Calculated properties

Q: What does r2SCAN meta-GGA give for Mg6Te5Se (space group C2/m) (remark: doubtful)?
A: The m_e* is 0.24 m₀.

Task: estimate the DFT (PBEsol) result for weberite-type La3TaO7 (space group Cmcm) (remark: doubtful).
Answer: m_e* 1.58 m₀

Q: What does mTASK give for tetragonal bismuth oxide bromide (space group P4/nmm) (biaxially strained by -4.5% in the (001) plane, cell otherwise fixed)?
A: The m_e* is 0.38 m₀.

Task: estimate the DFT (PBEsol) result for KAlSeTe (space group P2221).
Answer: m_e* 0.24 m₀

Q: What does GLLB-SC give for PbBrCl (space group Cmmm) (on the lattice of CaBrCl)?
A: The m_e* is 0.31 m₀.

Q: What does WC give for ScGaO3 (space group P63/mmc) (lattice fixed to that of ScInO3)?
A: The m_e* is 0.23 m₀.

Task: estimate the mBEEF result for C2H6Br5SeTa (space group Cmc21) (biaxial ε_∥ = +0.8%, (100) plane) (remark: doubtful).
Answer: m_e* 4.33 m₀

Task: estimate the HSE06 hybrid DFT result for KBaBi (space group P-62m).
Answer: m_e* 0.11 m₀

Task: estimate the DFT (PBEsol) result for CdPb3Se2Te2 (space group R3m) (remark: doubtful).
Answer: m_e* 0.20 m₀

Task: estimate the r2SCAN meta-GGA result for BaLaCuS2Se (space group Cmcm).
Answer: m_e* 0.71 m₀

Q: What does r2SCAN meta-GGA give for Rb2TeAt6 (space group I4/m)?
A: The m_e* is 0.41 m₀.

Task: estimate the r2SCAN meta-GGA result for SrNiH6 (space group R-3m).
Answer: m_e* 0.43 m₀